{"formula": "Cl₅Cs₂ISn₂", "sg": "Amm2", "case": "(001) biaxial strain, ε = +2%", "xc": "r2SCAN", "total energy per atom referenced to zero strain [meV per atom]": 4.412, "⟨σ_∥⟩ (tension positive) [GPa]": 0.891}
{"formula": "Al₅As₄N", "sg": "Imm2", "xc": "PET-OMat-S (machine-learned potential)", "remark": "without LO-TO splitting", "highest optical phonon frequency at Γ [cm^-1]": 631}